Computed values

amorphous HfO2 with 6.7 OH per 100 Å² of surface, inhibitor layer of (3-aminopropyl)triethoxysilane (bound by APTES + H* → SiC7H18NO2* + C2H6O), 1.19 nm² cell
functional: HSE06-D3(BJ)//r²SCAN+rVV10
remark: r2SCAN+rVV10 missed its lab check on layers' densities and losses; one patch of a glass that a learned potential made
saturation density of molecules, until sites are exhausted or further molecules bind over 1.1 eV more weakly than the first: 1.7 molecules per nm²